First-principles data

1. monoclinic indium gallium nitride InGa2N3 (space group Cc, #9), gap: own, wavelength: 1550, thickness: 500: r2SCAN with independent particles and r2SCANh's gap, at 1550 nm refractive index at 1550 nm (for photon energies below the direct gap) 2.41, Δn at 1550 nm (for hν < direct Eg) 0.017
2. orthorhombic ordered In0.4Al0.6As (space group Imm2, #44), gap: own, wavelength: 1550, thickness: 500: r2SCAN with independent particles and r2SCANh's gap, at 1550 nm refractive index at 1550 nm (for photon energies below the direct gap) 3.01, Δn at 1550 nm (for hν < direct Eg) 0.020
3. rhombohedral thorium molybdenum selenide ThMo6Se8 (space group R-3, #148), gap: HSE06, wavelength: 1550, thickness: 500: r2SCAN+rVV10 with independent particles and HSE06's gap, at 1550 nm refractive index at 1550 nm (for photon energies below the direct gap) 4.10, Δn at 1550 nm (for hν < direct Eg) 0.313